Simulation summary

We ran MVS on intermetallic YPd4Ga8 [I4/mmm, no. 139] and found that its average DOS within approximately ±0.4 eV of the Fermi level is 0.289 states/eV per atom.